| compound | symmetry | case | theory | remark | result |
|---|---|---|---|---|---|
| Al₂SiO₅/GaN(0001) | - | Ga dangling bond (backed by three N) (charge +1; 1.2 Å into the GaN from the interface at the Ga face (0001) of GaN; nearest its centre are Ga at 0.0 Å, N at 1.9 Å and N at 1.9 Å) in a stack | PBEsol on HSE06 geometries | atoms' shifts narrowly missed their lab check; one small model of the interface | initial-state contribution to the defect-induced Ga 2p binding-energy shift of an atom 0.0 Å from the defect's center 1.60 eV; initial-state contribution to the defect-induced N 1s binding-energy shift ΔEB of an individual atom 1.9 Å from the defect center (algebraically 3rd highest of 3 distinct shifts at that distance) 0.72 eV; defect-induced N 1s XPS binding energy shift in the initial-state approximation for an atom located 1.9 Å from the center of the defect, ranked 2nd of the 3 types there in descending order of value 0.88 eV; defect-induced N 1s core-level binding energy shift (initial-state approximation, single atom at 1.9 Å from the defect centre, highest-valued of 3 groups there) 1.05 eV; initial-state contribution to the defect-induced N 1s binding-energy shift of an atom 2.9 Å from the defect's center 0.58 eV; initial-state contribution to the defect-induced Ga 2p binding-energy shift ΔEB of an individual atom 3.0 Å from the defect center (algebraically 3rd highest of 3 distinct shifts at that distance) 0.52 eV |
| titanium nitride TiN | Fm3̄m | ordered W-for-Ti substitution (1 per 8 Ti sites), neutral Ti7WN8 cell of symmetry Fm-3m, in tension along [100], other stresses relaxed | r²SCAN | - | length of the most stretched Ti–N bond at 12.5% tensile strain 2.420 angstrom; length of the most stretched Ti–N bond at 13.6% tensile strain 2.455 angstrom; length of the most stretched Ti–N bond at 15% tensile strain 2.491 angstrom; length of the most stretched Ti–N bond at 17.5% tensile strain 2.565 angstrom |
| zinc-blende BP | F4̄3m | arsenic in an interstitial position (Asᵢ), net charge -1 e | PBEsol (partly with r²SCAN force constants) + T-matrix | not checked against measurements; from a small supercell, whose images affect the defect strongly | lowest resonance frequency of phonon scattering from scattering phase shifts, sharp and broad resonances alike 3.9 THz |
| a-InGaZnO (In:Ga:Zn = 1:1:4) | - | Zn atom (bonded to 4 O at 1.93 to 1.97 Å), defect-free quenched configuration #6 | r²SCAN with semicore states | such values missed their lab check; a learned potential made the glass | nuclear quadrupole coupling constant C_Q of ⁶⁷Zn 7.3 MHz |
| Ru(0001) with hcp-site O at one-quarter-monolayer coverage in a (2×2) arrangement | - | band of the rock of CH3 bonded to N (mixed with the antisymmetric deformation of CH3 bonded to N; the higher in wavenumber of 2 such; 4 modes per cell) at the reacting site after the step Ti(NMe2)4 → Ti(NMe2)3* + NMe2*, cell area 1.0 nm² | r²SCAN+rVV10 | not checked against measurements; the product may have lower forms | IIR per cell (E ⊥ surface) 6.0 km/mol |
| zinc-blende SiGe | - | oxygen–hydrogen complex (Oᵢ–Hᵢ), ordered alloy, total magnetic moment 0 μB for q = +1 and 1 μB for q = 0, metastable configuration for q = 0 | DD-r²SCAN | one charge is never the lowest (negative U); depends on the cell's size | configuration-coordinate difference ΔQ between the q = +1 and q = 0 equilibrium geometries 0.96 amu^½ Å; max. atomic displacement, +1/0 0.07 angstrom |
| missing O atom near the interface of amorphous La₂O₃ with amorphous SiO₂ | - | d = 4.6 Å from interface 2 into a-SiO₂, local coordination 2 × Si | HSE06 | one site in one model; the defect moves or rebonds away from this site | net spin polarization N↑ − N↓ in charge state +2 0.00 μ_B; closest Si–Si distance across the vacancy at charge +2 3.17 angstrom |
| 3C-SiC | - | chromium substitutional on silicon (Cr_Si), 3C polytype, charge +1, spin 1/2, about D2d symmetry, nucleus: C with 4 Si at 1.88 to 1.90 Å, 4.74 Å from the atom with the most spin, mean of 4 alike | HSE06 | - | isotropic HFCC for ¹³C -1.22 MHz; b(¹³C) (where A∥ = a + 2b) -0.48 MHz; atomic spin population (Voronoi partitioning) -0.006 electrons; integrated p spin density inside the atomic PAW sphere -0.004 electrons |